Computed values

| Compound | Symmetry | System | Functional | Result |
|---|---|---|---|---|
| B2Mo3 | P4/mbm | germanium on the molybdenum site (6-fold site), 8.33% Ge-doped | r2SCAN | density of electronic states g(E) within roughly 0.4 eV on either side of the Fermi level 0.477 states/eV per atom |
| AlCu6Zn | P-6m2 | - | PBEsol | density of electronic states g(E) within roughly 0.4 eV on either side of the Fermi level 0.294 states/eV per atom |
| D019 Co3W | - | - | r2SCAN+rVV10 | density of electronic states g(E) within roughly 0.4 eV on either side of the Fermi level 0.598 states/eV per atom; degree of spin polarisation around E_F -1.38 %; maximum local spin moment 0.746 μ_B |
| Ba8PPd3 | R-3m | arsenic on the phosphorus site, on 1 of 4 sublattice sites | PBEsol | density of electronic states g(E) within roughly 0.4 eV on either side of the Fermi level 0.795 states/eV per atom |
| AlCo2Ge | Fm-3m | gallium on the aluminum site, on 1 of 8 sublattice sites | r2SCAN+rVV10 | density of electronic states g(E) within roughly 0.4 eV on either side of the Fermi level 0.304 states/eV per atom; degree of spin polarisation around E_F 36.55 %; net μ_spin per cell 11.07 μ_B; maximum local spin moment 0.809 μ_B |
| HfTa3V8 | P3m1 | - | HSE12s | density of electronic states g(E) within roughly 0.4 eV on either side of the Fermi level 1.062 states/eV per atom |
| Y3Ir2Ga9 | C2/m | - | r2SCAN+D3(BJ) | density of electronic states g(E) within roughly 0.4 eV on either side of the Fermi level 0.240 states/eV per atom |
| CHf3Si | Cmcm | neutral carbon vacancy, 30-atom supercell | r2SCAN | density of electronic states g(E) within roughly 0.4 eV on either side of the Fermi level 0.505 states/eV per atom |
| Sc4PdZnAl2 | R-3m | - | HSE06 | density of electronic states g(E) within roughly 0.4 eV on either side of the Fermi level 0.421 states/eV per atom |
| Al8IrRh2 | P1 | neutral aluminum vacancy (site 6 of 8), 33-atom supercell | mBEEF | density of electronic states g(E) within roughly 0.4 eV on either side of the Fermi level 0.327 states/eV per atom |
| Pd3Te10Zr2 | P-1 | neutral palladium-on-tellurium antisite defect (site 1 of 5), 30-atom supercell | rVV10 | density of electronic states g(E) within roughly 0.4 eV on either side of the Fermi level 0.463 states/eV per atom |
| Mo5Nb6Ru | Immm | - | r2SCAN+D3(BJ)-ATM | density of electronic states g(E) within roughly 0.4 eV on either side of the Fermi level 0.574 states/eV per atom |